formula	case	theory	remark	Ti 2p3/2 core-level binding energy (CLBE, Fermi-level reference, aligned to one measured peak) [eV]
clean (001) face of TiSi2 in the C54 structure	surface Ti atom (bonded to 8 Si, and to Cl of the adsorbate; 0.1 Å above the adsorbate-free surface's top heavy atom) beside intact adsorbed AlMe2Cl, adsorption density 0.64 nm⁻²	PBEsol ΔSCF on r2SCAN+rVV10 geometries	its lab check passed, but had no case like this; the thin slab distorts; the surface is metastable, as it has a lower form; its calibration, in a metal, may not carry over; at best metastable, as a reacted form is lower	454.04
bare TiN(111), ending in Ti	surface Ti atom (bonded to 3 N; level with the surface's top heavy atom; one of 12 alike)	RPBE ΔSCF on r2SCAN+rVV10 geometries	its lab check passed, but had no case like this; its calibration, in a metal, may not carry over	453.94